Computed values

Calculations on FeSnF$_{6}$ (space group P-1) with r2SCAN+U and HSE06 yield a maximum polar-mode LO frequency ω$_{LO}$ of 640 cm⁻¹.
Calculations on KLiN$_{2}$H$_{4}$S$_{2}$O$_{6}$ (space group P2$_{1}$) with r2SCAN meta-GGA yield a maximum polar-mode LO frequency ω$_{LO}$ of 3496 cm⁻¹.
Calculations on CaYCuSe2S (space group Cmcm) with r2SCAN meta-GGA yield a maximum polar-mode LO frequency ω$_{LO}$ of 289 cm⁻¹.
With r2SCAN and r2SCAN+rVV10, we obtain for Ba$_{4}$Bi$_{2}$O (space group I4mm) a maximum polar-mode LO frequency ω$_{LO}$ of 244 cm⁻¹.